Computed values

Q: What does r²SCAN+rVV10 give for a (0001) slab of trigonal Tl2Se [P-3m1, No. 164]?
A: The ionization potential is 3.45 eV.

Q: What does r²SCAN give for a (010) slab of orthorhombic ordered Mg0.75Cd0.25Se [Pmn21, No. 31]?
A: The ionization potential is 6.43 eV.